DFT results

| Formula | Space group | System | Functional | Remark | Minimum Se–O interatomic distance in charge state +6 [Å] | Displacement of Se from the lattice site in charge state +6 [Å] | Minimum Se–O interatomic distance in charge state +4 [Å] | Displacement of Se from the lattice site in charge state +4 [Å] | Minimum Se–Sn interatomic distance in charge state 0 [Å] | Displacement of Se from the lattice site in charge state 0 [Å] |
|---|---|---|---|---|---|---|---|---|---|---|
| rutile SnO2 | P42/mnm | Se on O's site | HSE06 | this charge state isn't settled | 1.69 | 1.65 | 1.74 | 1.62 | 2.37 | 0.62 |